First-principles data

We ran HSE06 on the (100) surface of ZrNb2N (P4/nmm) (4.9 Å film) and found that its density of states N(E) averaged over approximately EF ± 0.2 eV is 0.534 states/eV per atom.
When Zr₂WVC₄(11-20) (R3m, no. 160) (slab thickness = 7.9 Å) is calculated with r2SCAN+SOC, the density of states N(E) averaged over approximately EF ± 0.2 eV is 0.364 states/eV per atom.